Calculated properties

substitutional Si on an In site near the amorphous HfO$_2$/amorphous In$_3$GaZn$_2$O$_8$ interface (0.4 Å from interface 2 in a-In$_3$GaZn$_2$O$_8$, coordinated by 6 O) was studied in TASK (remark: one site in one model; shallow levels aren't counted; includes a wider rearrangement of the stack), where its lowest-formation-energy charge state across the whole amorphous In$_3$GaZn$_2$O$_8$ band gap equals 1 e.